According to DFT (PBEsol), the band of the rock of CH3 bonded to Si (the 2nd highest in wavenumber of 3 such; one mode per cell) at the reacting site before the step O-H* + O-SiMe2(NMe2)* → (O)2SiMe2* + HNMe2 (earlier: SiMe2(NMe2)2 binds at O-H and loses NMe2 as HNMe2) on a-SiO$_{2}$ surface at a coverage of 4.1 OH/nm² (1.5 nm² cell) (remark: such values missed their lab check in r2SCAN+rVV10; one small patch, and a learned potential made the glass) has a harmonic vibrational frequency of 710 cm-1.
According to r²SCAN+rVV10, the band of the N-C stretch of CH3 bonded to N (mixed with the skeletal bend at N bonded to two C and Hf; the highest in wavenumber of 3 such; one mode per cell) at the reacting site after the step N-H* + Hf(NEtMe)4 → N-Hf(NEtMe)3* + HNEtMe on β-Si3N4(0001) with 6.0 NH2 and 6.0 NH per nm² (1.5 nm² cell) (remark: such values missed their lab check in r2SCAN+rVV10; the product may have lower forms) has a harmonic vibrational frequency of 1131 cm-1.
According to DFT (PBEsol), the band of the scissor of BH2 bonded to Ge and Si (one mode per cell) at the reacting site after the step BH3(g) → BH2* + H* (at the two atoms of one dimer (bare Si and bare Ge)) on otherwise H-covered Si(001)-2×1 (2.4 nm² cell) (remark: the product may have lower forms) has a harmonic vibrational frequency of 1016 cm-1.
At the rev-vdW-DF2 level, the band of the umbrella of CH3 bonded to Si (3 modes per cell) at the reacting site after the step Si-H* + SiMe3(NMe2) → Si-SiMe3* + HNMe2 on 4H-SiC(0001), with one H on each top Si atom (1.0 nm² cell) (remark: the product may have lower forms) shows a mean harmonic wavenumber weighted by IR intensity of 1230 cm-1.